Compound & Symmetry & Functional & ΔHf [eV/atom] \\
\hline
HfZrMoIr & F-43m & GGA-PBEsol & -0.5 \\
InAlPSb & R3m & PET-OMat-S (machine-learned potential) & -0.2 \\